Computed values

Crystal  Space group  Method  Result
Y3Cu4Al2  C2/m  r²SCAN  Vzz(Al) 2.31 ×10²¹ V/m²; ηQ(Al) 0.84; magnitude of CQ(Al) 8.20 MHz; frequency of the uppermost Al NQR line 2.22 MHz
Rb3In(IO3)6  P-1  r²SCAN  Vzz(In) 3.44 ×10²¹ V/m²; ηQ(In) 0.13; magnitude of CQ(In) 64.3 MHz; frequency of the uppermost In NQR line 10.7 MHz
LaNiSn  C2/m, no. 12  r²SCAN  Vzz(La) 5.07 ×10²¹ V/m²; ηQ(La) 0.02; magnitude of CQ(La) 25.2 MHz; frequency of the uppermost La NQR line 5.41 MHz; Vzz(Ni) 7.04 ×10²¹ V/m²; ηQ(Ni) 0.46
Sr₂Pt₄Sn₃Ge  P4̄m2, no. 115  r²SCAN  Vzz(Sr) 0.65 ×10²¹ V/m²; ηQ(Sr) 0.52; magnitude of CQ(Sr) 4.83 MHz; frequency of the uppermost Sr NQR line 0.787 MHz; Vzz(Ge) -6.29 ×10²¹ V/m²; ηQ(Ge) 0.00
CaPd₄SnP₂  P4/mmm, no. 123  r²SCAN  Vzz(Ca) -1.57 ×10²¹ V/m²; ηQ(Ca) 0.00; magnitude of CQ(Ca) 1.55 MHz; frequency of the uppermost Ca NQR line 0.332 MHz; Vzz(Sn) 1.87 ×10²¹ V/m²; ηQ(Sn) 0.00
BaSrAs2  Cm  r2SCAN+rVV10  Vzz(Ba) 7.90 ×10²¹ V/m²; ηQ(Ba) 0.06; magnitude of CQ(Ba) 45.1 MHz; frequency of the uppermost Ba NQR line 22.5 MHz; Vzz(Sr) 2.78 ×10²¹ V/m²; ηQ(Sr) 0.80
Ni5Ge  Cmmm  r²SCAN  Vzz(Ge) 0.23 ×10²¹ V/m²; ηQ(Ge) 0.72; magnitude of CQ(Ge) 1.11 MHz; frequency of the uppermost Ge NQR line 0.177 MHz
BaBPO5  P3121  r²SCAN  Vzz(Ba) -11.2 ×10²¹ V/m²; ηQ(Ba) 0.10; magnitude of CQ(Ba) 64.2 MHz; frequency of the uppermost Ba NQR line 32.1 MHz; Vzz(B) -0.85 ×10²¹ V/m²; ηQ(B) 0.73